Formula & Space group & System & Theory & Remark & Result \\
\hline
cubic spinel trigermanium tetranitride & - & - & TPSS & - & V/N 10.3 Å^3/atom \\
Ag2Pd7Sn3 & P3m1, no. 156 & - & PBEsol & - & V/N 16.2 Å^3/atom \\
AlGa3La2Ni2 & Amm2, no. 38 & - & PBEsol & - & a-axis lattice constant 4.178 Å; unit-cell parameter b 4.234 Å; c-axis lattice parameter 17.54 Å; density 6.759 g/cm3; nearest-neighbor distance averaged over all atoms 2.615 Å; minimum first-shell distance around La 3.198 Å \\
Cd2Hg2S3Se & P3m1, no. 156 & - & PET-OMAD-S (machine-learned potential) & - & arithmetic mean of the Voigt and Reuss shear moduli 14.60 GPa; aggregate Young's modulus Y (VRH) 40.32 GPa; C11 77.07 GPa; C12 49.37 GPa; C13 41.28 GPa; C33 89.25 GPa \\
ordered In0.8Ga0.2P & Cm, no. 8 & - & PET-OMat-S+D3(BJ) (machine-learned potential) & - & V/N 24.4 Å^3/atom \\
B27 titanium monosilicide & - & uniaxial strain ε = +1% along [010] & r2SCAN & - & V/N 14.8 Å^3/atom \\
GeSi5 & P-3m1, no. 164 & - & PBEsol & - & lowest ω_opt(Γ) (< 0 if imaginary) 54.36 cm^-1 \\
FeNi2Pt3 & Pmmm, no. 47 & - & PET-OMat-S (machine-learned potential) & - & lowest ω_opt(Γ) (< 0 if imaginary) 38.06 cm^-1 \\
KLaO6Sn2 & P4/mmm, no. 123 & +1% (110) biaxial strain & PBE & doubtful & theoretical band gap 1.09 eV \\
ZrS2 & P42/nmc & - & PBE+D3(BJ) & - & V/N 20.1 Å^3/atom \\
N6NbTa3Zr2 & P-6m2, no. 187 & - & SevenNet-l3i5 (machine-learned potential) & without LO-TO splitting & top zone-centre optical mode 707 cm^-1 \\
C4HfNbTa2 & Cm, no. 8 & (001) plane strained biaxially by -2.25%, remaining dimensions unchanged & LDA & - & DOS within ~0.2 eV of EF 0.301 states/eV per atom; strain energy 30.83 meV per atom; mean in-plane stress σ∥ (positive = tensile) -21.18 GPa \\